Relaxed structures from a DFT study of interstitial Zn at the Ga core of the 30° Shockley partial in GaSb (F-43m)

They can include metastable forms and reference structures, such as a clean host or a free molecule. Learned potentials proposed many of the starting structures, and made any amorphous part.

The defect in the perfect supercell (Ga288Sb288Zn, charge +2, net moment 0.2 μB), relaxed in r2SCAN:
577
Lattice="22.5373 -21.2484 0 22.5373 21.2484 0 0 0 17.3492" pbc="T T T"
Sb 22.538 -18.591 0
Ga 25.042 -17.708 0.001
Sb 17.529 -15.051 0
Sb 25.038 -15.052 0
Ga 20.033 -14.165 0
Ga 27.54 -14.168 0.003
Sb 12.522 -11.511 0
Sb 20.032 -11.51 0
Sb 27.535 -11.511 0
Ga 15.026 -10.626 0
Ga 22.534 -10.623 0
Ga 30.03 -10.614 0.024
Sb 15.025 -7.97 0
Sb 22.533 -7.968 -0.001
Sb 30.036 -7.962 -0.001
Ga 10.019 -7.086 0
Ga 17.527 -7.085 0
Ga 25.034 -7.079 0.001
Ga 32.531 -7.065 0.037
Sb 10.018 -4.43 0
Sb 17.528 -4.429 0
Sb 25.035 -4.424 0
Sb 32.542 -4.415 0.001
Sb 40.074 -4.415 0.007
Ga 5.015 -3.541 0
Ga 12.522 -3.548 0
Ga 20.03 -3.543 0
Ga 27.536 -3.535 0.002
Ga 35.044 -3.534 0.018
Sb 5.011 -0.885 0
Sb 12.521 -0.89 0
Sb 20.033 -0.887 0
Sb 27.542 -0.881 0
Sb 42.574 -0.88 0.001
Ga 0.006 0.003 0
Ga 7.516 -0.004 0.001
Ga 15.025 -0.012 0.001
Ga 22.535 -0.001 0
Ga 30.044 0.005 0.001
Ga 37.564 0.005 0.003
Sb 15.027 2.647 0.004
Sb 7.512 2.654 0.001
Sb 22.539 2.655 0
Sb 30.049 2.659 0
Sb 37.563 2.659 0
Ga 10.017 3.529 0.002
Ga 25.042 3.541 0
Ga 32.552 3.543 0
Ga 40.068 3.543 0.001
Sb 10.012 6.192 0.006
Sb 25.045 6.197 0
Sb 32.555 6.198 0
Ga 27.549 7.084 0
Ga 35.059 7.082 0
Sb 12.51 9.729 0.019
Sb 20.042 9.735 -0.001
Sb 27.549 9.739 0
Ga 30.054 10.624 0
Sb 15.043 13.299 0.032
Sb 22.548 13.283 0.004
Sb 30.053 13.279 0
Ga 25.054 14.17 0.001
Sb 25.047 16.825 0.001
Ga 20.048 17.715 0.002
Ga 15.069 10.609 0.085
Ga 21.287 -17.705 2.169
Sb 21.284 -15.05 2.169
Sb 28.793 -15.054 2.17
Ga 16.277 -14.166 2.169
Ga 23.787 -14.165 2.17
Sb 16.277 -11.511 2.169
Sb 23.785 -11.509 2.169
Sb 31.294 -11.516 2.174
Ga 11.271 -10.626 2.169
Ga 18.78 -10.624 2.169
Ga 26.285 -10.621 2.172
Ga 33.783 -10.599 2.199
Sb 11.27 -7.97 2.168
Sb 18.779 -7.969 2.168
Sb 26.287 -7.966 2.168
Sb 33.791 -7.955 2.188
Ga 13.773 -7.086 2.168
Ga 21.281 -7.083 2.168
Ga 28.786 -7.075 2.174
Ga 36.283 -7.064 2.203
Sb 6.263 -4.428 2.169
Sb 13.773 -4.43 2.169
Sb 21.282 -4.427 2.168
Sb 28.789 -4.421 2.17
Sb 36.313 -4.415 2.176
Ga 8.768 -3.546 2.169
Ga 16.276 -3.547 2.169
Ga 23.784 -3.539 2.169
Ga 31.289 -3.532 2.175
Ga 38.82 -3.53 2.176
Sb 1.255 -0.883 2.169
Sb 8.765 -0.889 2.169
Sb 16.277 -0.889 2.17
Sb 23.787 -0.884 2.168
Sb 31.298 -0.879 2.169
Sb 38.817 -0.878 2.171
Ga 3.76 0 2.169
Ga 11.269 -0.01 2.169
Ga 18.78 -0.003 2.167
Ga 26.289 0.003 2.169
Ga 33.802 0.002 2.17
Ga 41.323 0.005 2.17
Sb 11.267 2.649 2.171
Sb 3.756 2.656 2.169
Sb 18.782 2.655 2.167
Sb 26.293 2.658 2.168
Sb 33.806 2.657 2.167
Sb 41.32 2.659 2.169
Ga 6.259 3.537 2.169
Ga 13.768 3.529 2.168
Ga 21.286 3.539 2.168
Ga 28.797 3.544 2.168
Ga 36.31 3.543 2.169
Sb 13.768 6.193 2.175
Sb 21.289 6.196 2.169
Sb 28.799 6.199 2.168
Sb 36.311 6.198 2.168
Ga 16.279 7.049 2.171
Ga 8.758 7.075 2.176
Ga 23.794 7.083 2.168
Ga 31.303 7.083 2.169
Sb 16.316 9.71 2.229
Sb 23.793 9.739 2.168
Sb 31.304 9.738 2.168
Ga 18.813 10.635 2.171
Ga 26.299 10.626 2.168
Sb 18.789 13.287 2.177
Sb 26.299 13.281 2.17
Ga 21.299 14.174 2.17
Ga 28.804 14.165 2.169
Sb 21.293 16.827 2.171
Ga 23.799 17.711 2.169
Sb 22.538 -18.59 4.338
Ga 25.043 -17.707 4.338
Sb 25.04 -15.051 4.337
Sb 17.53 -15.05 4.338
Ga 20.033 -14.165 4.338
Ga 27.542 -14.166 4.339
Sb 12.522 -11.511 4.337
Sb 20.032 -11.509 4.337
Sb 27.541 -11.511 4.337
Ga 15.025 -10.626 4.337
Ga 22.534 -10.623 4.338
Ga 30.04 -10.619 4.342
Sb 15.025 -7.97 4.337
Sb 22.533 -7.967 4.337
Sb 30.038 -7.965 4.34
Ga 10.019 -7.086 4.338
Ga 17.528 -7.084 4.337
Ga 25.034 -7.079 4.337
Sb 10.018 -4.43 4.337
Sb 17.528 -4.428 4.338
Sb 25.036 -4.424 4.337
Sb 32.548 -4.415 4.34
Sb 40.072 -4.417 4.341
Ga 5.014 -3.542 4.338
Ga 12.521 -3.547 4.337
Ga 20.03 -3.543 4.336
Ga 27.536 -3.535 4.339
Ga 35.051 -3.53 4.344
Sb 5.01 -0.886 4.338
Sb 12.521 -0.89 4.338
Sb 20.032 -0.886 4.335
Sb 27.542 -0.881 4.337
Sb 35.058 -0.878 4.338
Sb 42.574 -0.88 4.338
Ga 0.005 0.003 4.338
Ga 7.513 -0.005 4.338
Ga 15.023 -0.006 4.337
Ga 22.535 0 4.337
Ga 30.044 0.006 4.338
Ga 37.562 0.006 4.339
Sb 7.51 2.652 4.338
Sb 15.024 2.654 4.337
Sb 22.538 2.656 4.337
Sb 30.048 2.66 4.337
Sb 37.563 2.66 4.338
Ga 10.013 3.532 4.339
Ga 17.529 3.531 4.338
Ga 25.041 3.542 4.337
Ga 32.553 3.542 4.337
Ga 40.068 3.544 4.338
Sb 10.011 6.19 4.341
Sb 17.535 6.189 4.344
Sb 25.043 6.198 4.337
Sb 32.555 6.197 4.337
Ga 12.51 7.075 4.343
Ga 20.039 7.08 4.337
Ga 27.548 7.084 4.337
Ga 35.059 7.082 4.337
Sb 12.516 9.733 4.343
Sb 20.043 9.737 4.344
Sb 27.548 9.739 4.336
Ga 22.548 10.628 4.338
Ga 30.053 10.623 4.337
Sb 15.031 13.288 4.344
Sb 22.543 13.283 4.338
Sb 30.052 13.279 4.338
Ga 17.535 14.179 4.343
Ga 25.049 14.169 4.337
Sb 25.046 16.823 4.338
Ga 20.042 17.715 4.339
Ga 32.532 -7.066 4.356
Ga 15.01 10.635 4.356
Ga 21.287 -17.705 6.506
Sb 28.793 -15.054 6.506
Sb 21.285 -15.05 6.506
Ga 16.277 -14.165 6.506
Ga 23.788 -14.165 6.506
Sb 16.277 -11.51 6.506
Sb 23.787 -11.51 6.506
Sb 31.295 -11.512 6.506
Ga 11.27 -10.626 6.506
Ga 18.78 -10.624 6.506
Ga 26.289 -10.622 6.506
Ga 33.791 -10.618 6.507
Sb 11.27 -7.97 6.506
Sb 18.78 -7.969 6.505
Sb 26.285 -7.967 6.506
Sb 33.802 -7.964 6.506
Ga 13.774 -7.086 6.505
Ga 21.282 -7.081 6.506
Ga 28.782 -7.075 6.506
Ga 36.301 -7.07 6.508
Sb 6.263 -4.428 6.506
Sb 13.773 -4.43 6.506
Sb 21.282 -4.426 6.505
Sb 28.791 -4.421 6.506
Sb 36.311 -4.418 6.506
Ga 8.767 -3.545 6.506
Ga 16.275 -3.544 6.506
Ga 23.783 -3.539 6.505
Ga 31.29 -3.528 6.506
Ga 38.815 -3.531 6.506
Sb 1.255 -0.883 6.506
Sb 8.765 -0.889 6.506
Sb 16.276 -0.886 6.506
Sb 23.787 -0.884 6.505
Sb 31.298 -0.877 6.506
Sb 38.816 -0.878 6.506
Ga 3.759 0 6.506
Ga 11.268 -0.007 6.506
Ga 18.78 -0.007 6.505
Ga 26.289 0.004 6.506
Ga 33.802 0.006 6.506
Ga 41.322 0.005 6.506
Sb 18.784 2.649 6.504
Sb 3.756 2.655 6.506
Sb 11.268 2.65 6.506
Sb 26.292 2.659 6.506
Sb 33.806 2.659 6.506
Sb 41.32 2.659 6.506
Ga 6.259 3.538 6.506
Ga 13.77 3.533 6.506
Ga 21.286 3.538 6.505
Ga 28.796 3.544 6.506
Ga 36.31 3.544 6.506
Sb 13.772 6.192 6.506
Sb 21.29 6.196 6.505
Sb 28.798 6.199 6.506
Sb 36.311 6.198 6.506
Ga 8.756 7.08 6.506
Ga 16.274 7.077 6.505
Ga 23.794 7.083 6.505
Ga 31.303 7.082 6.506
Sb 16.285 9.735 6.504
Sb 23.797 9.739 6.505
Sb 31.303 9.737 6.506
Ga 18.787 10.631 6.506
Ga 26.301 10.626 6.506
Sb 18.788 13.284 6.506
Sb 26.296 13.281 6.506
Ga 21.294 14.173 6.506
Ga 28.802 14.165 6.506
Sb 21.291 16.826 6.506
Ga 23.797 17.711 6.506
Sb 22.539 -18.59 8.675
Ga 25.043 -17.707 8.675
Sb 25.04 -15.051 8.675
Sb 17.53 -15.05 8.674
Ga 20.033 -14.165 8.674
Ga 27.542 -14.166 8.673
Sb 12.521 -11.51 8.674
Sb 20.032 -11.509 8.674
Sb 27.541 -11.51 8.674
Ga 15.025 -10.626 8.675
Ga 22.534 -10.623 8.673
Ga 30.04 -10.619 8.669
Sb 15.025 -7.97 8.674
Sb 22.534 -7.967 8.675
Sb 30.038 -7.965 8.671
Ga 10.019 -7.085 8.674
Ga 17.528 -7.085 8.674
Ga 25.035 -7.079 8.674
Ga 32.532 -7.065 8.656
Sb 10.018 -4.43 8.674
Sb 17.528 -4.428 8.674
Sb 25.036 -4.424 8.674
Sb 32.548 -4.415 8.671
Sb 40.072 -4.418 8.671
Ga 5.014 -3.542 8.674
Ga 12.522 -3.547 8.674
Ga 20.03 -3.542 8.675
Ga 27.536 -3.535 8.672
Ga 35.051 -3.531 8.668
Sb 5.01 -0.886 8.674
Sb 12.521 -0.89 8.674
Sb 20.032 -0.886 8.675
Sb 27.542 -0.881 8.674
Sb 35.058 -0.878 8.674
Sb 42.574 -0.88 8.674
Ga 0.005 0.003 8.675
Ga 7.514 -0.005 8.674
Ga 15.023 -0.005 8.675
Ga 22.535 0 8.674
Ga 30.044 0.006 8.674
Ga 37.562 0.006 8.674
Sb 7.51 2.652 8.674
Sb 15.024 2.654 8.674
Sb 22.537 2.656 8.674
Sb 30.048 2.66 8.675
Sb 37.563 2.66 8.675
Ga 10.013 3.532 8.673
Ga 17.53 3.53 8.671
Ga 25.041 3.543 8.675
Ga 32.553 3.542 8.675
Ga 40.068 3.544 8.675
Sb 10.011 6.19 8.671
Sb 17.536 6.187 8.665
Sb 25.043 6.198 8.674
Sb 32.555 6.197 8.675
Ga 12.511 7.074 8.669
Ga 20.039 7.08 8.673
Ga 27.548 7.084 8.675
Ga 35.059 7.083 8.675
Sb 12.516 9.732 8.67
Sb 20.045 9.737 8.667
Sb 27.548 9.739 8.675
Ga 15.009 10.636 8.651
Ga 22.55 10.627 8.673
Ga 30.053 10.623 8.675
Sb 15.032 13.288 8.67
Sb 22.542 13.282 8.674
Sb 30.053 13.279 8.674
Ga 17.536 14.179 8.669
Ga 25.048 14.169 8.675
Sb 25.046 16.823 8.674
Ga 20.042 17.715 8.673
Ga 21.287 -17.706 10.843
Sb 21.284 -15.051 10.843
Sb 28.793 -15.054 10.842
Ga 16.278 -14.166 10.843
Ga 23.787 -14.165 10.842
Sb 16.277 -11.51 10.843
Sb 23.785 -11.51 10.842
Sb 31.295 -11.516 10.838
Ga 11.271 -10.626 10.843
Ga 18.78 -10.625 10.843
Ga 26.285 -10.622 10.839
Ga 33.783 -10.599 10.815
Sb 11.27 -7.97 10.843
Sb 18.779 -7.969 10.843
Sb 26.287 -7.967 10.843
Sb 33.791 -7.955 10.823
Ga 13.774 -7.086 10.843
Ga 21.281 -7.083 10.842
Ga 28.786 -7.074 10.838
Ga 36.283 -7.064 10.812
Sb 6.263 -4.428 10.843
Sb 13.773 -4.43 10.843
Sb 21.282 -4.427 10.843
Sb 28.789 -4.421 10.842
Sb 36.313 -4.415 10.836
Ga 8.768 -3.546 10.843
Ga 16.276 -3.547 10.842
Ga 23.784 -3.539 10.842
Ga 31.288 -3.532 10.836
Ga 38.82 -3.531 10.836
Sb 1.255 -0.883 10.843
Sb 8.765 -0.889 10.842
Sb 16.277 -0.889 10.841
Sb 23.787 -0.884 10.843
Sb 31.298 -0.879 10.843
Sb 38.817 -0.879 10.842
Ga 3.76 0 10.843
Ga 11.269 -0.01 10.842
Ga 18.78 -0.003 10.844
Ga 26.289 0.003 10.842
Ga 33.803 0.003 10.842
Ga 41.323 0.005 10.842
Sb 11.267 2.649 10.841
Sb 3.756 2.655 10.843
Sb 18.782 2.655 10.843
Sb 26.293 2.658 10.843
Sb 33.806 2.658 10.844
Sb 41.32 2.659 10.843
Ga 6.26 3.537 10.842
Ga 13.768 3.53 10.844
Ga 21.286 3.538 10.843
Ga 28.796 3.544 10.843
Ga 36.31 3.543 10.843
Sb 13.768 6.194 10.838
Sb 21.289 6.196 10.841
Sb 28.799 6.199 10.843
Sb 36.311 6.198 10.843
Ga 16.28 7.047 10.837
Ga 8.758 7.075 10.836
Ga 23.794 7.083 10.844
Ga 31.303 7.083 10.843
Sb 16.32 9.707 10.773
Sb 23.793 9.739 10.844
Sb 31.304 9.738 10.843
Ga 18.816 10.634 10.839
Ga 26.299 10.626 10.844
Sb 18.787 13.287 10.836
Sb 26.299 13.281 10.841
Ga 21.297 14.174 10.843
Ga 28.804 14.165 10.842
Sb 21.293 16.827 10.841
Ga 23.799 17.711 10.842
Ga 15.078 10.603 12.917
Sb 22.538 -18.591 13.012
Ga 25.042 -17.708 13.011
Sb 17.529 -15.05 13.012
Sb 25.038 -15.052 13.011
Ga 20.033 -14.165 13.012
Ga 27.54 -14.168 13.009
Sb 12.522 -11.511 13.012
Sb 20.032 -11.51 13.012
Sb 27.533 -11.511 13.01
Ga 15.025 -10.626 13.012
Ga 22.534 -10.623 13.011
Ga 30.029 -10.615 12.988
Sb 15.025 -7.97 13.011
Sb 22.533 -7.968 13.011
Sb 30.037 -7.962 13.013
Ga 10.019 -7.086 13.012
Ga 17.528 -7.085 13.011
Ga 25.034 -7.079 13.01
Ga 32.531 -7.065 12.974
Sb 10.018 -4.43 13.011
Sb 17.528 -4.428 13.011
Sb 25.035 -4.424 13.011
Sb 32.543 -4.415 13.01
Sb 40.075 -4.416 13.005
Ga 5.015 -3.541 13.011
Ga 12.522 -3.548 13.012
Ga 20.03 -3.543 13.011
Ga 27.536 -3.535 13.01
Ga 35.045 -3.532 12.994
Sb 5.011 -0.885 13.011
Sb 12.521 -0.89 13.011
Sb 20.033 -0.887 13.011
Sb 27.542 -0.881 13.011
Sb 35.059 -0.878 13.014
Sb 42.574 -0.881 13.011
Ga 0.006 0.003 13.012
Ga 7.516 -0.004 13.011
Ga 15.025 -0.012 13.01
Ga 22.535 -0.001 13.011
Ga 30.044 0.005 13.011
Ga 37.564 0.005 13.009
Sb 15.027 2.647 13.008
Sb 7.512 2.654 13.011
Sb 22.538 2.655 13.011
Sb 30.048 2.659 13.012
Sb 37.563 2.659 13.012
Ga 10.018 3.529 13.009
Ga 17.529 3.531 13.015
Ga 25.042 3.541 13.012
Ga 32.552 3.543 13.011
Ga 40.068 3.543 13.012
Sb 10.012 6.192 13.006
Sb 17.537 6.195 13.012
Sb 25.044 6.197 13.011
Sb 32.555 6.198 13.012
Ga 12.523 7.043 13.021
Ga 20.044 7.076 13.013
Ga 27.549 7.084 13.012
Ga 35.059 7.082 13.012
Sb 12.515 9.731 12.994
Sb 20.042 9.734 13.012
Sb 27.549 9.739 13.012
Ga 22.549 10.629 13.014
Ga 30.054 10.623 13.012
Sb 15.043 13.293 12.982
Sb 22.548 13.283 13.008
Sb 30.053 13.279 13.011
Ga 17.573 14.183 13.017
Ga 25.055 14.17 13.01
Sb 25.047 16.824 13.011
Ga 20.049 17.715 13.01
Ga 21.286 -17.707 15.181
Sb 21.284 -15.051 15.181
Sb 28.785 -15.058 15.181
Ga 16.277 -14.166 15.18
Ga 23.787 -14.166 15.18
Sb 16.277 -11.51 15.18
Sb 23.785 -11.51 15.18
Sb 31.228 -11.538 15.18
Ga 11.271 -10.626 15.181
Ga 18.78 -10.625 15.18
Ga 26.285 -10.62 15.18
Ga 33.709 -10.64 15.183
Sb 11.27 -7.97 15.18
Sb 18.779 -7.969 15.18
Sb 26.284 -7.966 15.18
Sb 33.768 -7.95 15.181
Ga 13.774 -7.087 15.18
Ga 21.282 -7.082 15.18
Ga 28.782 -7.072 15.18
Ga 36.307 -7.034 15.184
Sb 6.263 -4.428 15.18
Sb 13.773 -4.43 15.18
Sb 21.282 -4.427 15.18
Sb 28.788 -4.42 15.18
Sb 36.311 -4.38 15.18
Ga 8.767 -3.547 15.18
Ga 16.276 -3.547 15.18
Ga 23.784 -3.539 15.18
Ga 31.287 -3.532 15.18
Ga 38.838 -3.533 15.18
Sb 1.256 -0.882 15.181
Sb 8.764 -0.89 15.18
Sb 16.277 -0.889 15.18
Sb 23.787 -0.884 15.18
Sb 31.297 -0.879 15.18
Sb 38.813 -0.878 15.181
Ga 3.761 0 15.18
Ga 11.268 -0.013 15.18
Ga 18.78 -0.007 15.18
Ga 26.289 0.002 15.18
Ga 33.8 0.005 15.181
Ga 41.323 0.002 15.18
Sb 11.264 2.646 15.18
Sb 3.755 2.655 15.181
Sb 18.785 2.651 15.18
Sb 26.293 2.658 15.18
Sb 33.806 2.659 15.18
Sb 41.318 2.657 15.181
Ga 6.258 3.534 15.18
Ga 13.772 3.504 15.181
Ga 21.289 3.536 15.18
Ga 28.796 3.544 15.18
Ga 36.31 3.543 15.181
Sb 13.773 6.168 15.181
Sb 21.293 6.193 15.18
Sb 28.799 6.199 15.18
Sb 36.311 6.198 15.18
Ga 8.756 7.05 15.18
Ga 16.266 7.045 15.18
Ga 23.797 7.082 15.18
Ga 31.303 7.082 15.18
Sb 16.293 9.734 15.178
Sb 23.797 9.738 15.181
Sb 31.304 9.738 15.181
Ga 26.302 10.626 15.181
Ga 18.817 10.651 15.18
Zn 13.779 11.449 15.171
Sb 18.809 13.294 15.181
Sb 26.299 13.281 15.18
Ga 21.32 14.181 15.181
Ga 28.804 14.165 15.18
Sb 21.295 16.831 15.181
Ga 23.802 17.713 15.181
Sb 35.059 -0.879 17.347
Ga 17.529 3.531 17.345
Sb 17.537 6.194 17.347
Ga 12.523 7.042 17.341
Ga 20.044 7.077 17.347
Ga 22.55 10.629 17.347
Ga 17.574 14.184 17.345
